Simulation summary

Calculations on TiV14W (Cmmm) with r2SCAN meta-GGA yield a (ρλ)_max (worst transport axis) of 9.72 ×10⁻¹⁶ Ω m² and a spin polarization of the current of 6 %. With r2SCAN meta-GGA, we obtain for V2CoPt8 (C2/m) a shortest V–Pt bond length of 2.65 Å and a shortest Co–Pt bond length of 2.70 Å. With r2SCAN+rVV10, we obtain for CsRu(NH3)6(ClO4)2Cl2 (No. 148) an energy separation between the spin-up and spin-down valence band maxima of 0.45 eV and an absolute difference between majority- and minority-spin CBM energies of 2.95 eV. Calculations on Ta2Ni9Zn (No. 123) with r2SCAN meta-GGA yield an E_f of -0.28 eV/atom. Calculations on K3NaU3S8 (No. 166) with r2SCAN+rVV10 yield an absolute value of the spin moment μS at the U site (SOC included) of 1.78 Bohr magnetons and a net spin magnetic moment including spin–orbit interaction of 5.67 μB per formula unit. Calculations on La8Ir3PdTe4 (No. 166) with r2SCAN+rVV10 yield a density of states at the Fermi level of 0.80 per eV per atom. With r2SCAN+rVV10, we obtain for C2H6O6P2Pu (No. 14) a magnetization M of 0.24 μ_B/atom. Calculations on VNi5Ga4 (P4/mmm) with r2SCAN meta-GGA yield a 400–700 nm absorption cross section per volume of a sphere in water in the small-particle limit of 18 μm²/μm³ and a 700–1350 nm absorption cross section per volume of a sphere in water in the small-particle limit of 7.2 μm²/μm³. Calculations on UNpBr6 (No. 12) with r2SCAN+rVV10 yield a volume of 36.2 Å³/atom. With r2SCAN meta-GGA, we obtain for Ti3Ni5 (No. 72) an optical dielectric constant (real part, 633 nm) of 11 and an imaginary dielectric function ε2(633 nm) of 27. Calculations on YNiGa6 (No. 123) with r2SCAN meta-GGA yield an yttrium 4d density of states at the Fermi energy per eV per yttrium atom of 0.30, a nickel 3d density of states at the Fermi energy per eV per nickel atom of 0.21, a gallium 4s density of states at the Fermi energy per eV per gallium atom of 0.056 and a gallium 4p density of states at the Fermi energy per eV per gallium atom of 0.15. With r2SCAN+rVV10, we obtain for Tl3YU2Se6 (No. 12) an E_f of -1.33 eV/atom. Calculations on Sc2Co4Ga3 (C2/m) with r2SCAN meta-GGA yield a scandium 3d density of states at the Fermi energy per eV per scandium atom of 0.26, a cobalt 3d density of states at the Fermi energy per eV per cobalt atom of 0.32, a gallium 4s density of states at the Fermi energy per eV per gallium atom of 0.019 and a gallium 4p density of states at the Fermi energy per eV per gallium atom of 0.17. Calculations on C10H14Cl6N4Sn (No. 2) with r2SCAN+rVV10 shifted to the HSE06 gap yield a refractive index at 589 nm in a direction 29° from the a axis of 1.66, a refractive index at 589 nm in a direction 61° from the b axis of 1.84 and a n (λ = 589 nm, E at 30° to c) of 2.00. With r2SCAN+U, we obtain for Rb2PuO2F4 (No. 12) a local magnetic moment on Pu of 1.66 Bohr magnetons and a local magnetic moment on O of -0.10 Bohr magnetons. Calculations on Ba2SiTe2Se2 (No. 11) with r2SCAN+rVV10 yield an electric field gradient Vzz at Si of 0.78 ×10²¹ V/m², a Si quadrupolar asymmetry parameter ηQ of 0.79, an electric field gradient Vzz at Se of 24.8 ×10²¹ V/m² and a Se quadrupolar asymmetry parameter ηQ of 0.04.